Computed values

compound & symmetry & method & remark & density of states within about 0.4 eV of the Fermi level [states/eV per atom] \\
\hline
TaCa$_3$O$_4$ & Pm$\bar{3}$m & PW91+U & doubtful & 0.340 \\